Computed values

r2SCAN+rVV10 run on adsorbed Mo monomer on compressively strained Ru(0001) (1.5%, biaxial) finished: distance to the nearest Ru atom (at its lowest site) = 2.33 Å, height above the clean surface's outermost atom (at its lowest site) = 1.76 Å, Bader charge (at its lowest site) = 0.52 e, magnitude of its Hirshfeld spin moment (at its lowest site) = 0.00 μB, energy in the hcp hollow less that in the fcc hollow = -0.490 eV
rev-vdW-DF2 run on a single W adatom on bare RuAl(110) finished: distance to the nearest Ru atom (at its lowest site) = 2.28 Å, height above the clean surface's outermost atom (at its lowest site) = 1.66 Å, Bader charge (at its lowest site) = -0.17 e, magnitude of its Hirshfeld spin moment (at its lowest site) = 0.00 μB